compound, space group, case, functional, remark, result
Ti2Pt3S5Se5, P1, -, rVV10, "doubtful: the average over energy may be far from the value at the Fermi level itself, and can even change the other way", density of states within about 0.4 eV of the Fermi energy 0.304 states/eV per atom
ScPdSi, P31m, "Y substituting for Sc, 1 in 9", GAM, -, density of states within about 0.4 eV of the Fermi energy 0.571 states/eV per atom
Zr₁₀NiSnSb₄, "C2, no. 5", "neutral Ni_Zr center (6-fold site), 32-atom simulation cell", GGA-PBEsol, -, density of states within about 0.4 eV of the Fermi energy 0.933 states/eV per atom
Ca₂Zn₃Ga₄Sn, "C222, no. 21", "In_Zn center (8-fold site), 1 out of 9", HISS, -, density of states within about 0.4 eV of the Fermi energy 0.186 states/eV per atom
Nb2WSi3C6, P3m1, "As substituting for C (site 1 of 6), 1 in 24", HSE, -, density of states within about 0.4 eV of the Fermi energy 0.210 states/eV per atom
Y₂Ir₃PdGa₄, "P4̄m2, no. 115", -, HSE, -, density of states within about 0.4 eV of the Fermi energy 0.433 states/eV per atom
CoIr₅Cu₂Al₆, "Pm, no. 6", -, GGA-PBEsol, -, "density of states within about 0.4 eV of the Fermi energy 0.645 states/eV per atom; spin polarization around the Fermi energy -2.73 %; max. atomic spin moment m_s 0.583 Bohr magnetons; energy of mixing ΔE_mix (reference states: Co₃CuAl₃ and Ir₃CuAl₃, both in space group R3m) 0.033 meV per atom"
Sr₇Ag₃, "P6₃mc, no. 186", -, r2SCAN+SOC, -, density of states within about 0.4 eV of the Fermi energy 0.834 states/eV per atom
IrGa₄Al, "I4/mcm, no. 140", "Li_Ga center, 1 out of 16", r2SCAN+D3(BJ)-ATM, -, density of states within about 0.4 eV of the Fermi energy 0.332 states/eV per atom
Ca2Rh3As, R-3m, -, AM05, -, density of states within about 0.4 eV of the Fermi energy 0.572 states/eV per atom
Sr₅Ge₃, "I4/mcm, no. 140", "As_Ge center (9-fold site), 1 out of 12", r²SCAN, -, density of states within about 0.4 eV of the Fermi energy 0.323 states/eV per atom
Ca₃ZnAl₃Ge₂, "P6̄2m, no. 189", -, LAK, -, density of states within about 0.4 eV of the Fermi energy 0.288 states/eV per atom
TiCoSi, "P6̄2m, no. 189", -, r²SCAN, -, density of states within about 0.4 eV of the Fermi energy 0.631 states/eV per atom
2H-TaS2, P63/mmc, "Si substituting for S, 1 in 16", vdW-DF2, -, density of states within about 0.4 eV of the Fermi energy 0.658 states/eV per atom
BaFe2C2, I4/mmm, -, GGA-PBEsol, -, density of states within about 0.4 eV of the Fermi energy 0.726 states/eV per atom
Ag5Al, Cm, -, r²SCAN, -, density of states within about 0.4 eV of the Fermi energy 0.246 states/eV per atom
LaYAuZn, "F4̄3m, no. 216", -, r²SCAN, -, density of states within about 0.4 eV of the Fermi energy 0.793 states/eV per atom
Mg₅Sb, "Cmmm, no. 65", "Li_Mg center (site 2 of 3), 1 out of 30", HSE, -, density of states within about 0.4 eV of the Fermi energy 0.338 states/eV per atom
MgCuP, P63/mmc, -, HSE, -, density of states within about 0.4 eV of the Fermi energy 0.047 states/eV per atom
η-Ti₃Cu₃O, -, "Cd_Ti center, 1 out of 12", GGA-PBEsol, -, density of states within about 0.4 eV of the Fermi energy 0.827 states/eV per atom
ScRuGa, "P6̄2m, no. 189", -, AM05, -, density of states within about 0.4 eV of the Fermi energy 0.554 states/eV per atom
ordered Ag₃In₀.₅Al₀.₅, "R3̄, no. 148", "Pb_In center, 1 out of 4", r2SCAN+SOC, -, density of states within about 0.4 eV of the Fermi energy 0.270 states/eV per atom
TaCoAl₅, "P4/mmm, no. 123", -, WC, -, density of states within about 0.4 eV of the Fermi energy 0.479 states/eV per atom
TiTa₂, "I4/mmm, no. 139", "Hf_Ta center, 1 out of 18", LDA, -, density of states within about 0.4 eV of the Fermi energy 1.583 states/eV per atom